Relaxed structures from a DFT study of CH3CH2I adsorbed on Ir(111) precovered with 2.5 Me-amd per nm²

They can include metastable forms and reference structures, such as a clean host or a free molecule. Learned potentials proposed many of the starting structures, and made any amorphous part.

A slab (C18H41IIr150N8), relaxed in rev-vdW-DF2 with the first 100 atoms held:
218
Lattice="13.643 0 0 -6.8215 11.8152 0 0 0 30" pbc="T T F"
Ir 1.364 0.788 6
Ir 4.093 0.788 6
Ir 6.821 0.788 6
Ir 9.55 0.788 6
Ir 12.279 0.788 6
Ir 0 3.151 6
Ir 2.729 3.151 6
Ir 5.457 3.151 6
Ir 8.186 3.151 6
Ir 10.914 3.151 6
Ir -1.364 5.514 6
Ir 1.364 5.514 6
Ir 4.093 5.514 6
Ir 6.822 5.514 6
Ir 9.55 5.514 6
Ir -2.729 7.877 6
Ir 0 7.877 6
Ir 2.729 7.877 6
Ir 5.457 7.877 6
Ir 8.186 7.877 6
Ir -4.093 10.24 6
Ir -1.364 10.24 6
Ir 1.364 10.24 6
Ir 4.093 10.24 6
Ir 6.822 10.24 6
Ir 0 0 8.228
Ir 2.729 0 8.228
Ir 5.457 0 8.228
Ir 8.186 0 8.228
Ir 10.914 0 8.228
Ir -1.364 2.363 8.228
Ir 1.364 2.363 8.228
Ir 4.093 2.363 8.228
Ir 6.822 2.363 8.228
Ir 9.55 2.363 8.228
Ir -2.729 4.726 8.228
Ir 0 4.726 8.228
Ir 2.729 4.726 8.228
Ir 5.457 4.726 8.228
Ir 8.186 4.726 8.228
Ir -4.093 7.089 8.228
Ir -1.364 7.089 8.228
Ir 1.364 7.089 8.228
Ir 4.093 7.089 8.228
Ir 6.821 7.089 8.228
Ir -5.457 9.452 8.228
Ir -2.729 9.452 8.228
Ir 0 9.452 8.228
Ir 2.729 9.452 8.228
Ir 5.457 9.452 8.228
Ir 0 1.575 10.456
Ir 2.729 1.575 10.456
Ir 5.457 1.575 10.456
Ir 8.186 1.575 10.456
Ir 10.914 1.575 10.456
Ir -1.364 3.938 10.456
Ir 1.364 3.938 10.456
Ir 4.093 3.938 10.456
Ir 6.822 3.938 10.456
Ir 9.55 3.938 10.456
Ir -2.729 6.301 10.456
Ir 0 6.301 10.456
Ir 2.729 6.301 10.456
Ir 5.457 6.301 10.456
Ir 8.186 6.301 10.456
Ir -4.093 8.665 10.456
Ir -1.364 8.665 10.456
Ir 1.364 8.665 10.456
Ir 4.093 8.665 10.456
Ir 6.821 8.665 10.456
Ir -5.457 11.027 10.456
Ir -2.729 11.027 10.456
Ir 0 11.027 10.456
Ir 2.729 11.027 10.456
Ir 5.457 11.027 10.456
Ir 1.364 0.788 12.684
Ir 4.093 0.788 12.684
Ir 6.821 0.788 12.684
Ir 9.55 0.788 12.684
Ir 12.279 0.788 12.684
Ir 0 3.151 12.684
Ir 2.729 3.151 12.684
Ir 5.457 3.151 12.684
Ir 8.186 3.151 12.684
Ir 10.914 3.151 12.684
Ir -1.364 5.514 12.684
Ir 1.364 5.514 12.684
Ir 4.093 5.514 12.684
Ir 6.822 5.514 12.684
Ir 9.55 5.514 12.684
Ir -2.729 7.877 12.684
Ir 0 7.877 12.684
Ir 2.729 7.877 12.684
Ir 5.457 7.877 12.684
Ir 8.186 7.877 12.684
Ir -4.093 10.24 12.684
Ir -1.364 10.24 12.684
Ir 1.364 10.24 12.684
Ir 4.093 10.24 12.684
Ir 6.822 10.24 12.684
Ir 2.731 0 14.908
Ir 10.916 0.014 14.89
Ir 9.533 2.347 14.916
Ir -1.366 2.382 14.915
Ir 1.38 2.351 14.908
Ir 4.077 2.35 14.907
Ir 6.831 2.352 14.906
Ir -2.727 4.721 14.908
Ir -0.017 4.716 14.912
Ir 2.728 4.744 14.906
Ir 5.456 4.741 14.905
Ir 8.185 4.723 14.882
Ir -4.079 7.077 14.915
Ir -1.376 7.078 14.907
Ir 1.378 7.082 14.913
Ir 4.092 7.087 14.907
Ir 6.807 7.081 14.913
Ir -2.726 9.449 14.882
Ir -5.455 9.466 14.916
Ir 0.008 9.466 14.912
Ir 2.731 9.461 14.897
Ir 5.463 9.459 14.892
Ir -6.814 11.799 14.934
Ir -1.349 11.804 14.912
Ir 1.373 11.812 14.934
Ir -0.015 1.594 17.048
Ir 1.365 3.938 17.048
Ir 4.096 3.912 17.044
Ir 0.019 6.328 17.049
Ir 4.1 8.664 17.047
Ir 5.431 1.587 17.05
Ir 10.918 1.612 17.084
Ir 6.819 3.944 17.054
Ir 9.521 3.936 17.052
Ir 8.188 6.297 17.058
Ir 6.825 8.645 17.065
Ir -4.085 8.666 17.06
Ir -1.368 8.662 17.059
Ir 1.371 8.656 17.069
Ir -2.711 10.998 17.054
Ir 2.734 10.996 17.103
Ir 5.476 11.017 17.104
Ir 2.719 1.574 17.195
Ir 8.152 1.592 17.195
Ir -1.355 3.955 17.198
Ir -2.727 6.305 17.204
Ir 2.731 6.294 17.195
Ir 5.452 6.288 17.205
Ir -5.446 11.025 17.202
Ir -0.01 11.035 17.201
N 2.657 1.403 19.25
N 7.978 1.476 19.252
N -1.42 4.117 19.255
N -2.62 6.13 19.261
N 2.904 6.224 19.256
N 5.25 6.24 19.265
N -5.321 11.182 19.258
N 0.076 11.208 19.259
H -0.037 2.555 19.409
H 3.296 3.381 19.436
H 8.62 3.462 19.389
H 0.824 6.016 19.366
H 7.329 6.074 19.393
H -3.367 8.072 19.428
H -1.115 9.497 19.401
H 7.016 9.563 19.439
I 4.109 11.503 19.433
C 2.178 0.332 19.892
C 7.466 0.42 19.9
C -2.082 5.085 19.901
C 4.074 6.215 19.907
C 3.291 2.458 20.036
C 1.676 6.157 20.047
C 8.467 2.598 20.052
C -0.739 3.102 20.056
C 6.469 6.178 20.07
C -3.217 7.19 20.069
H 4.641 8.905 20.147
C -0.514 10.139 20.062
C 7.732 10.117 20.066
H 4.348 2.217 20.269
H 2.878 9.222 20.33
H -5.153 9.392 20.414
H 9.442 2.369 20.527
H 12.196 2.361 20.474
H 9.434 6.9 20.465
H 0.259 9.494 20.525
H 1.496 7.097 20.606
C 3.886 9.546 20.622
H 6.622 7.104 20.659
H 7.744 2.895 20.833
H 1.684 5.309 20.756
H 6.471 5.31 20.754
H -1.181 10.532 20.85
H -0.158 3.551 20.881
H -2.565 7.486 20.91
H 7.188 10.52 20.939
H 2.744 2.662 20.973
C 2.431 0.193 21.38
C 7.528 0.394 21.413
C -2.235 4.993 21.405
C 4.073 6.132 21.419
H 3.378 0.668 21.658
H -2.214 3.951 21.741
H 4.118 5.078 21.745
H 10.457 5.431 21.728
H -4.335 10.954 21.669
H 8.399 0.944 21.784
H 3.17 6.575 21.848
H 0.77 11.182 21.789
H 6.627 0.855 21.857
H -1.426 5.532 21.929
H 4.939 6.646 21.851
H 1.631 0.663 21.977
C 4.084 9.813 22.093
H 5.094 10.198 22.305
H 3.356 10.545 22.478
H 3.958 8.887 22.682

A slab (C18H41IIr150N8), relaxed in rev-vdW-DF2 with the first 100 atoms held:
218
Lattice="13.643 0 0 -6.8215 11.8152 0 0 0 30" pbc="T T F"
Ir 1.364 0.788 6
Ir 4.093 0.788 6
Ir 6.821 0.788 6
Ir 9.55 0.788 6
Ir 12.279 0.788 6
Ir 0 3.151 6
Ir 2.729 3.151 6
Ir 5.457 3.151 6
Ir 8.186 3.151 6
Ir 10.914 3.151 6
Ir -1.364 5.514 6
Ir 1.364 5.514 6
Ir 4.093 5.514 6
Ir 6.822 5.514 6
Ir 9.55 5.514 6
Ir -2.729 7.877 6
Ir 0 7.877 6
Ir 2.729 7.877 6
Ir 5.457 7.877 6
Ir 8.186 7.877 6
Ir -4.093 10.24 6
Ir -1.364 10.24 6
Ir 1.364 10.24 6
Ir 4.093 10.24 6
Ir 6.822 10.24 6
Ir 0 0 8.228
Ir 2.729 0 8.228
Ir 5.457 0 8.228
Ir 8.186 0 8.228
Ir 10.914 0 8.228
Ir -1.364 2.363 8.228
Ir 1.364 2.363 8.228
Ir 4.093 2.363 8.228
Ir 6.822 2.363 8.228
Ir 9.55 2.363 8.228
Ir -2.729 4.726 8.228
Ir 0 4.726 8.228
Ir 2.729 4.726 8.228
Ir 5.457 4.726 8.228
Ir 8.186 4.726 8.228
Ir -4.093 7.089 8.228
Ir -1.364 7.089 8.228
Ir 1.364 7.089 8.228
Ir 4.093 7.089 8.228
Ir 6.821 7.089 8.228
Ir -5.457 9.452 8.228
Ir -2.729 9.452 8.228
Ir 0 9.452 8.228
Ir 2.729 9.452 8.228
Ir 5.457 9.452 8.228
Ir 0 1.575 10.456
Ir 2.729 1.575 10.456
Ir 5.457 1.575 10.456
Ir 8.186 1.575 10.456
Ir 10.914 1.575 10.456
Ir -1.364 3.938 10.456
Ir 1.364 3.938 10.456
Ir 4.093 3.938 10.456
Ir 6.822 3.938 10.456
Ir 9.55 3.938 10.456
Ir -2.729 6.301 10.456
Ir 0 6.301 10.456
Ir 2.729 6.301 10.456
Ir 5.457 6.301 10.456
Ir 8.186 6.301 10.456
Ir -4.093 8.665 10.456
Ir -1.364 8.665 10.456
Ir 1.364 8.665 10.456
Ir 4.093 8.665 10.456
Ir 6.821 8.665 10.456
Ir -5.457 11.027 10.456
Ir -2.729 11.027 10.456
Ir 0 11.027 10.456
Ir 2.729 11.027 10.456
Ir 5.457 11.027 10.456
Ir 1.364 0.788 12.684
Ir 4.093 0.788 12.684
Ir 6.821 0.788 12.684
Ir 9.55 0.788 12.684
Ir 12.279 0.788 12.684
Ir 0 3.151 12.684
Ir 2.729 3.151 12.684
Ir 5.457 3.151 12.684
Ir 8.186 3.151 12.684
Ir 10.914 3.151 12.684
Ir -1.364 5.514 12.684
Ir 1.364 5.514 12.684
Ir 4.093 5.514 12.684
Ir 6.822 5.514 12.684
Ir 9.55 5.514 12.684
Ir -2.729 7.877 12.684
Ir 0 7.877 12.684
Ir 2.729 7.877 12.684
Ir 5.457 7.877 12.684
Ir 8.186 7.877 12.684
Ir -4.093 10.24 12.684
Ir -1.364 10.24 12.684
Ir 1.364 10.24 12.684
Ir 4.093 10.24 12.684
Ir 6.822 10.24 12.684
Ir -0.001 0.001 14.891
Ir 10.917 0.002 14.892
Ir 4.108 2.349 14.914
Ir 6.81 2.348 14.905
Ir -1.358 2.367 14.879
Ir 1.373 2.381 14.915
Ir 9.55 2.385 14.907
Ir 0.018 4.72 14.909
Ir 2.729 4.725 14.906
Ir 5.459 4.724 14.882
Ir 8.188 4.724 14.906
Ir 10.901 4.721 14.909
Ir -1.363 7.109 14.912
Ir 1.38 7.083 14.913
Ir 4.081 7.077 14.92
Ir 6.832 7.077 14.919
Ir 9.537 7.076 14.906
Ir -2.723 9.449 14.912
Ir -5.458 9.451 14.878
Ir 2.726 9.452 14.88
Ir 5.456 9.463 14.904
Ir -4.078 11.806 14.918
Ir 1.348 11.807 14.909
Ir -0.021 9.466 14.955
Ir -1.379 11.804 14.966
Ir 8.229 1.595 17.045
Ir -0.02 6.306 17.047
Ir -4.14 8.646 17.046
Ir 0.002 1.578 17.06
Ir 2.717 1.575 17.06
Ir 10.926 1.587 17.05
Ir -1.363 3.938 17.058
Ir 4.117 3.935 17.052
Ir 6.795 3.934 17.055
Ir -2.708 6.31 17.053
Ir 5.457 6.286 17.071
Ir 1.385 8.664 17.058
Ir 4.088 8.67 17.065
Ir 6.815 8.665 17.063
Ir -5.47 11.015 17.053
Ir 2.739 11.02 17.052
Ir 5.473 1.585 17.196
Ir 1.355 3.944 17.203
Ir 9.564 3.95 17.195
Ir 2.724 6.3 17.204
Ir 8.181 6.296 17.198
Ir -1.372 8.659 17.192
Ir -2.779 10.993 17.193
Ir 5.452 11.015 17.16
Ir 0.053 11.071 17.196
N 5.688 1.505 19.248
N 9.449 4.086 19.247
N -1.597 8.725 19.239
N -2.862 10.696 19.239
N 0.135 11.352 19.244
N 1.447 4.104 19.26
N 2.626 6.125 19.258
N 8.308 6.126 19.252
H 0.051 2.568 19.424
H 10.869 2.576 19.433
H 3.349 8.071 19.433
H 3.107 0.771 19.457
H 4.268 3.019 19.475
H -0.172 7.216 19.481
H 7.698 8.107 19.462
H 1.019 9.472 19.456
I 5.455 11.583 19.787
C 6.466 0.611 19.871
C 8.784 5.05 19.888
C 2.113 5.07 19.9
C -2.386 9.611 19.86
C 5.126 2.606 20.029
C 10.065 3.022 20.034
C -1.048 7.617 20.016
C 0.95 10.417 20.015
C -3.674 11.634 20.006
C 0.775 3.088 20.066
H -1.775 6.785 20.109
C 3.249 7.171 20.058
C 7.712 7.182 20.057
H 1.985 10.792 20.148
H -4.72 11.282 20.106
H 5.852 3.432 20.157
H 5.516 8.953 20.159
H 9.348 2.211 20.265
H 6.664 6.945 20.326
H 4.268 6.884 20.384
H 1.478 2.326 20.451
H 0.221 3.534 20.911
H 2.644 7.433 20.945
C 5.34 9.693 20.947
H 3.569 0.014 21.008
H 4.766 2.271 21.017
H 10.512 3.401 20.969
H 8.288 7.374 20.978
H -0.719 7.937 21.02
H 0.508 10.2 21.003
C 6.831 0.839 21.325
C -2.78 9.351 21.3
H 4.3 9.641 21.292
C 8.534 4.912 21.377
C 2.311 4.959 21.398
H 7.841 0.466 21.533
H -2.845 8.273 21.492
H -3.759 9.789 21.523
H 6.813 1.906 21.571
H 7.565 5.349 21.646
H 2.29 3.913 21.721
H 8.522 3.859 21.676
H 3.279 5.383 21.692
H 7.379 9.774 21.678
H 6.136 0.325 22.01
H 9.309 5.421 21.977
H 1.527 5.499 21.956
H -2.052 9.774 22.013
C 6.356 9.668 22.065
H 6.297 8.705 22.604
H 6.182 10.47 22.798

A slab (C18H41IIr150N8), relaxed in rev-vdW-DF2 with the first 100 atoms held:
218
Lattice="13.643 0 0 -6.8215 11.8152 0 0 0 30" pbc="T T F"
Ir 1.364 0.788 6
Ir 4.093 0.788 6
Ir 6.821 0.788 6
Ir 9.55 0.788 6
Ir 12.279 0.788 6
Ir 0 3.151 6
Ir 2.729 3.151 6
Ir 5.457 3.151 6
Ir 8.186 3.151 6
Ir 10.914 3.151 6
Ir -1.364 5.514 6
Ir 1.364 5.514 6
Ir 4.093 5.514 6
Ir 6.822 5.514 6
Ir 9.55 5.514 6
Ir -2.729 7.877 6
Ir 0 7.877 6
Ir 2.729 7.877 6
Ir 5.457 7.877 6
Ir 8.186 7.877 6
Ir -4.093 10.24 6
Ir -1.364 10.24 6
Ir 1.364 10.24 6
Ir 4.093 10.24 6
Ir 6.822 10.24 6
Ir 0 0 8.228
Ir 2.729 0 8.228
Ir 5.457 0 8.228
Ir 8.186 0 8.228
Ir 10.914 0 8.228
Ir -1.364 2.363 8.228
Ir 1.364 2.363 8.228
Ir 4.093 2.363 8.228
Ir 6.822 2.363 8.228
Ir 9.55 2.363 8.228
Ir -2.729 4.726 8.228
Ir 0 4.726 8.228
Ir 2.729 4.726 8.228
Ir 5.457 4.726 8.228
Ir 8.186 4.726 8.228
Ir -4.093 7.089 8.228
Ir -1.364 7.089 8.228
Ir 1.364 7.089 8.228
Ir 4.093 7.089 8.228
Ir 6.821 7.089 8.228
Ir -5.457 9.452 8.228
Ir -2.729 9.452 8.228
Ir 0 9.452 8.228
Ir 2.729 9.452 8.228
Ir 5.457 9.452 8.228
Ir 0 1.575 10.456
Ir 2.729 1.575 10.456
Ir 5.457 1.575 10.456
Ir 8.186 1.575 10.456
Ir 10.914 1.575 10.456
Ir -1.364 3.938 10.456
Ir 1.364 3.938 10.456
Ir 4.093 3.938 10.456
Ir 6.822 3.938 10.456
Ir 9.55 3.938 10.456
Ir -2.729 6.301 10.456
Ir 0 6.301 10.456
Ir 2.729 6.301 10.456
Ir 5.457 6.301 10.456
Ir 8.186 6.301 10.456
Ir -4.093 8.665 10.456
Ir -1.364 8.665 10.456
Ir 1.364 8.665 10.456
Ir 4.093 8.665 10.456
Ir 6.821 8.665 10.456
Ir -5.457 11.027 10.456
Ir -2.729 11.027 10.456
Ir 0 11.027 10.456
Ir 2.729 11.027 10.456
Ir 5.457 11.027 10.456
Ir 1.364 0.788 12.684
Ir 4.093 0.788 12.684
Ir 6.821 0.788 12.684
Ir 9.55 0.788 12.684
Ir 12.279 0.788 12.684
Ir 0 3.151 12.684
Ir 2.729 3.151 12.684
Ir 5.457 3.151 12.684
Ir 8.186 3.151 12.684
Ir 10.914 3.151 12.684
Ir -1.364 5.514 12.684
Ir 1.364 5.514 12.684
Ir 4.093 5.514 12.684
Ir 6.822 5.514 12.684
Ir 9.55 5.514 12.684
Ir -2.729 7.877 12.684
Ir 0 7.877 12.684
Ir 2.729 7.877 12.684
Ir 5.457 7.877 12.684
Ir 8.186 7.877 12.684
Ir -4.093 10.24 12.684
Ir -1.364 10.24 12.684
Ir 1.364 10.24 12.684
Ir 4.093 10.24 12.684
Ir 6.822 10.24 12.684
Ir 10.919 -0.001 14.895
Ir 6.81 2.349 14.906
Ir -1.362 2.367 14.88
Ir 1.371 2.384 14.915
Ir 4.104 2.352 14.916
Ir 9.549 2.385 14.913
Ir 0.014 4.721 14.912
Ir 2.725 4.724 14.905
Ir 5.457 4.726 14.877
Ir 8.191 4.725 14.909
Ir -1.377 7.08 14.906
Ir 1.381 7.081 14.907
Ir 4.078 7.078 14.916
Ir 6.836 7.08 14.919
Ir -5.441 9.436 14.92
Ir -2.739 9.438 14.905
Ir 0 9.473 14.905
Ir 2.734 9.454 14.881
Ir 5.464 9.462 14.907
Ir -4.092 11.814 14.88
Ir -1.362 11.813 14.907
Ir 1.35 11.809 14.914
Ir 6.819 11.811 14.892
Ir 10.896 4.743 14.952
Ir 9.537 7.078 14.966
Ir 4.114 3.933 17.049
Ir 6.779 3.919 17.045
Ir -0.001 6.328 17.044
Ir -1.324 8.689 17.044
Ir 0.001 1.575 17.065
Ir 2.722 1.552 17.066
Ir 8.212 1.58 17.054
Ir 10.921 1.582 17.05
Ir -1.361 3.915 17.055
Ir 5.441 6.289 17.062
Ir 1.378 8.674 17.052
Ir 4.096 8.668 17.066
Ir 6.808 8.664 17.063
Ir -5.446 11.039 17.056
Ir -2.758 11.027 17.053
Ir 2.731 11.022 17.06
Ir 5.456 1.569 17.194
Ir 1.353 3.939 17.194
Ir 9.543 3.933 17.194
Ir -2.678 6.344 17.188
Ir 2.716 6.298 17.206
Ir 8.135 6.27 17.192
Ir -4.076 8.676 17.197
Ir 0.014 11.041 17.201
Ir 5.45 11.016 17.163
N 9.299 4.002 19.241
N 8.07 5.992 19.239
N -2.578 6.605 19.235
N -3.814 8.593 19.249
N 5.545 1.407 19.252
N 1.448 4.071 19.251
N 2.592 6.111 19.259
N -0.095 11.201 19.255
H 0.021 2.569 19.434
H 4.832 3.362 19.442
H -1.708 4.717 19.43
H 3.247 8.075 19.431
H 1.334 9.694 19.431
H 10.707 2.486 19.493
H 7.258 7.897 19.464
H -5.195 10.14 19.506
I 5.597 11.569 19.789
C 6.05 0.347 19.893
C 8.521 4.897 19.859
C 2.1 5.043 19.896
C -3.041 7.69 19.864
C 4.883 2.441 20.043
C 9.828 2.886 20.018
C 0.816 3.022 20.044
C -1.768 5.659 19.996
C 7.298 6.949 20.02
C -4.327 9.716 20.03
C 0.554 10.16 20.049
H 9.097 2.056 20.091
H -0.729 6.023 20.125
C 3.127 7.192 20.073
H -3.58 10.529 20.12
H 6.252 6.609 20.156
H 5.293 8.963 20.208
H 1.524 2.21 20.301
H 3.844 2.154 20.295
H -0.154 9.358 20.337
H 4.124 6.946 20.486
H 2.45 7.458 20.907
C 5.035 9.75 20.925
H 5.436 2.671 20.97
H 10.144 3.195 21.028
H 0.356 3.416 20.966
H -2.208 5.438 20.983
H 7.752 7.143 21.008
H -4.653 9.403 21.037
H 3.946 9.822 21.026
H 1.036 10.57 20.953
C 8.105 4.64 21.294
C -2.649 7.917 21.311
C 5.823 0.224 21.387
C 2.307 4.927 21.393
H 8.052 3.563 21.492
H 7.114 5.064 21.491
H -1.649 7.513 21.508
H -2.631 8.985 21.551
H 4.835 0.616 21.657
H 2.355 3.877 21.7
H 3.245 5.409 21.692
H -0.952 10.995 21.709
H 6.575 0.788 21.965
H 8.81 5.081 22.019
H 1.491 5.406 21.96
H -3.35 7.428 22.009
H 6.855 9.624 22.101
C 5.766 9.652 22.244
H 5.47 8.723 22.762
H 5.529 10.493 22.911

A slab (C18H41IIr150N8), relaxed in rev-vdW-DF2 with the first 100 atoms held:
218
Lattice="13.643 0 0 -6.8215 11.8152 0 0 0 30" pbc="T T F"
Ir 1.364 0.788 6
Ir 4.093 0.788 6
Ir 6.821 0.788 6
Ir 9.55 0.788 6
Ir 12.279 0.788 6
Ir 0 3.151 6
Ir 2.729 3.151 6
Ir 5.457 3.151 6
Ir 8.186 3.151 6
Ir 10.914 3.151 6
Ir -1.364 5.514 6
Ir 1.364 5.514 6
Ir 4.093 5.514 6
Ir 6.822 5.514 6
Ir 9.55 5.514 6
Ir -2.729 7.877 6
Ir 0 7.877 6
Ir 2.729 7.877 6
Ir 5.457 7.877 6
Ir 8.186 7.877 6
Ir -4.093 10.24 6
Ir -1.364 10.24 6
Ir 1.364 10.24 6
Ir 4.093 10.24 6
Ir 6.822 10.24 6
Ir 0 0 8.228
Ir 2.729 0 8.228
Ir 5.457 0 8.228
Ir 8.186 0 8.228
Ir 10.914 0 8.228
Ir -1.364 2.363 8.228
Ir 1.364 2.363 8.228
Ir 4.093 2.363 8.228
Ir 6.822 2.363 8.228
Ir 9.55 2.363 8.228
Ir -2.729 4.726 8.228
Ir 0 4.726 8.228
Ir 2.729 4.726 8.228
Ir 5.457 4.726 8.228
Ir 8.186 4.726 8.228
Ir -4.093 7.089 8.228
Ir -1.364 7.089 8.228
Ir 1.364 7.089 8.228
Ir 4.093 7.089 8.228
Ir 6.821 7.089 8.228
Ir -5.457 9.452 8.228
Ir -2.729 9.452 8.228
Ir 0 9.452 8.228
Ir 2.729 9.452 8.228
Ir 5.457 9.452 8.228
Ir 0 1.575 10.456
Ir 2.729 1.575 10.456
Ir 5.457 1.575 10.456
Ir 8.186 1.575 10.456
Ir 10.914 1.575 10.456
Ir -1.364 3.938 10.456
Ir 1.364 3.938 10.456
Ir 4.093 3.938 10.456
Ir 6.822 3.938 10.456
Ir 9.55 3.938 10.456
Ir -2.729 6.301 10.456
Ir 0 6.301 10.456
Ir 2.729 6.301 10.456
Ir 5.457 6.301 10.456
Ir 8.186 6.301 10.456
Ir -4.093 8.665 10.456
Ir -1.364 8.665 10.456
Ir 1.364 8.665 10.456
Ir 4.093 8.665 10.456
Ir 6.821 8.665 10.456
Ir -5.457 11.027 10.456
Ir -2.729 11.027 10.456
Ir 0 11.027 10.456
Ir 2.729 11.027 10.456
Ir 5.457 11.027 10.456
Ir 1.364 0.788 12.684
Ir 4.093 0.788 12.684
Ir 6.821 0.788 12.684
Ir 9.55 0.788 12.684
Ir 12.279 0.788 12.684
Ir 0 3.151 12.684
Ir 2.729 3.151 12.684
Ir 5.457 3.151 12.684
Ir 8.186 3.151 12.684
Ir 10.914 3.151 12.684
Ir -1.364 5.514 12.684
Ir 1.364 5.514 12.684
Ir 4.093 5.514 12.684
Ir 6.822 5.514 12.684
Ir 9.55 5.514 12.684
Ir -2.729 7.877 12.684
Ir 0 7.877 12.684
Ir 2.729 7.877 12.684
Ir 5.457 7.877 12.684
Ir 8.186 7.877 12.684
Ir -4.093 10.24 12.684
Ir -1.364 10.24 12.684
Ir 1.364 10.24 12.684
Ir 4.093 10.24 12.684
Ir 6.822 10.24 12.684
Ir 5.456 0.019 14.909
Ir 8.189 0.001 14.884
Ir -1.363 2.361 14.88
Ir 1.367 2.361 14.885
Ir 4.095 2.361 14.909
Ir 6.809 2.353 14.915
Ir 9.549 2.387 14.919
Ir 0.003 4.747 14.913
Ir 2.74 4.716 14.92
Ir 5.444 4.715 14.912
Ir 8.185 4.729 14.909
Ir 10.897 4.721 14.917
Ir -1.35 7.081 14.915
Ir 1.361 7.085 14.909
Ir 4.092 7.09 14.88
Ir 6.841 7.078 14.913
Ir 9.533 7.098 14.948
Ir -5.452 9.448 14.925
Ir -2.741 9.44 14.908
Ir 0.017 9.444 14.911
Ir 2.712 9.437 14.924
Ir 5.459 9.45 14.887
Ir -6.803 11.8 14.92
Ir -4.103 11.803 14.909
Ir 4.095 11.813 14.882
Ir 6.822 3.931 17.042
Ir -0.012 1.589 17.066
Ir 2.697 1.573 17.056
Ir 8.198 1.559 17.067
Ir 10.924 1.556 17.066
Ir -1.352 3.914 17.058
Ir 1.355 3.916 17.068
Ir -2.709 6.306 17.051
Ir 2.757 6.301 17.052
Ir 5.437 6.317 17.057
Ir -1.371 8.693 17.05
Ir 4.104 8.66 17.08
Ir 6.771 8.663 17.064
Ir -2.699 11.047 17.051
Ir 0.012 11.036 17.055
Ir 2.741 11.044 17.069
Ir 5.442 11.021 17.071
Ir 5.465 1.584 17.204
Ir 4.094 3.94 17.196
Ir 9.558 3.937 17.193
Ir -0.005 6.301 17.189
Ir 8.179 6.288 17.189
Ir -4.075 8.697 17.192
Ir 1.352 8.665 17.21
Ir -5.45 11.028 17.2
N 9.413 4.087 19.248
N 8.086 6.014 19.228
N 0.073 6.428 19.243
N -4.009 8.925 19.245
N 5.356 1.755 19.256
N 4.181 3.782 19.25
N 1.214 8.474 19.262
N -5.224 10.925 19.258
H 6.775 0.238 19.442
H -1.292 4.852 19.38
H 3.471 5.741 19.439
H -3.139 7.033 19.432
H 1.999 10.405 19.444
H 0.271 0.707 19.504
H 10.932 2.678 19.509
H 7.198 7.891 19.461
H 11.426 0.13 19.913
C 4.68 2.719 19.893
C 8.593 4.949 19.861
C 0.699 7.413 19.897
C -4.465 10.013 19.879
C 1.137 0.269 20.022
C 10.046 3.041 20.049
C 3.525 4.821 20.042
C -0.569 5.373 20.026
C 7.243 6.929 19.993
C -3.196 7.974 20
H 4.607 9.436 19.967
C 5.989 0.705 20.052
H 1.915 1.056 20.068
H 6.204 6.555 20.072
H -2.158 8.341 20.125
C 1.694 9.575 20.096
H 9.374 2.173 20.189
H 2.488 4.535 20.3
H -1.551 11.724 20.326
H 0.158 4.614 20.373
H 6.233 10.041 20.36
H 2.565 9.28 20.703
C 5.184 10.044 20.676
H 0.903 9.942 20.776
H -1.119 5.777 20.893
C 4.616 11.426 20.89
H 6.462 1.106 20.964
H 10.372 3.418 21.033
H 4.082 5.056 20.965
H 7.637 7.114 21.005
H -3.632 7.751 20.989
H -5.996 11.813 21.044
C 8.197 4.695 21.301
C -4.093 10.227 21.332
H 3.584 11.393 21.267
C 4.449 2.596 21.386
C 0.83 7.333 21.403
H 8.245 3.625 21.534
H 7.169 5.034 21.479
H 12.044 0.2 21.595
H -3.121 9.775 21.559
H -4.023 11.295 21.565
H 4.471 1.549 21.704
H 3.471 3.01 21.659
H 0.807 6.295 21.75
H 1.774 7.777 21.74
H 0.012 7.876 21.908
H 5.214 3.141 21.965
H 8.849 5.227 22.014
H -4.84 9.783 22.012
I 5.173 8.875 22.539
